Calculated properties

At the HSE level, a (110)-oriented surface of tetragonal VPd₃Cu₂ intermetallic in P4/mmm, No. 123 (11.6 Å thin film) shows a mean density of states in a window of roughly ±0.2 eV centred on EF of 0.469 states/eV per atom.
At the GGA-PBEsol level, a tetragonal SnCs₂Cl₂I₂(100) slab in I4/mmm, No. 139 (8.3 Å thin film) shows a specific surface energy of 0.16 J m⁻².
According to r²SCAN, a Ga atom occupying a Ni lattice site in hexagonal Co₂PdNi intermetallic in P-6m2, No. 187 (doped with 25% gallium) has a mean density of states in a window of roughly ±0.4 eV centred on EF of 0.904 states/eV per atom, a spin polarization P close to the Fermi level of -67.39 %, a total spin moment ms of the cell of 18.2 Bohr magnetons and a maximum spin magnetic moment on a single atom of 2.049 Bohr magnetons.
At the MACE-MPA-0 (machine-learned potential) level, hexagonal Fe₃As (iron arsenide) in P6₃/mmc, No. 194 shows a V/N of 11.7 Å³/atom.
At the r²SCAN level, a neutral F interstitial in AcHgO6I in P312 (27-atom cell) shows a calculated energy of the lowest unoccupied state relative to the highest occupied state of 0.000 eV.
At the vdW-DF2 level, a (100)-oriented surface of orthorhombic KBa₂BiO₅ (potassium barium bismuth oxide) in Immm, No. 71 (8.6 Å thin film) shows a calculated smallest valence-to-conduction band gap at the same k-point of 1.346 eV.
According to r2SCAN+rVV10, Ga substituting for Al in ScAu2Al in Fm-3m (1 in 8) has a mean density of states in a window of roughly ±0.4 eV centred on EF of 0.387 states/eV per atom.
According to SevenNet-l3i5 (machine-learned potential), a neutral Ni vacancy defect in monoclinic Ni₂Al₉ intermetallic in P2₁/c, No. 14 (44-site supercell, μ_Al at the Al-rich limit) has an energy of formation of 0.46 eV.
According to rVV10, the (100) surface of Y2Sc3GaN6 in C2/m (20.6 Å film) has a CBM depth below vacuum of 3.02 eV.
According to DFT-LDA, PbCdSn2Se3S in Cm has an effective mass of electrons of 0.18 m₀.
According to rVV10, a sheet of monoclinic Ti₂TeSe₆ in C2/m, No. 12 (3 ML) has a cleaving energy of 0.42 J m⁻².
According to r²SCAN, a (11-20)-oriented surface of trigonal RaCd₂P₂ (radium cadmium phosphide) in P-3m1, No. 164 (4.4 Å thin film) has a specific surface energy of 0.58 J m⁻².
According to DFT-LDA, Fe substituting for Pd in SrZrPdTe3 in P21/m (1 in 4) (remark: doubtful: the moment doesn't fit the electron count, so bands are partly filled on this k-mesh) has a total spin moment ms of the cell of 2.305 Bohr magnetons and a maximum spin magnetic moment on a single atom of 2.471 Bohr magnetons.
According to r²SCAN, a monoclinic nickel metavanadate(001) slab in C2/c, No. 15 (8.0 Å thin film) has a specific surface energy of 0.92 J m⁻².
At the r2SCAN+rVV10 level, an In atom occupying a Sn lattice site in triclinic SnAg₂BaSe₃Te in P1, No. 1 (1 out of 4) (remark: doubtful: it includes the strain energy of another functional's geometry) shows a substitution energy of -0.35 eV.
According to r²SCAN, a monoclinic Ga₄SiO₈(001) slab in C2/m, No. 12 (22.6 Å thin film) has a calculated smallest valence-to-conduction band gap at the same k-point of 1.854 eV.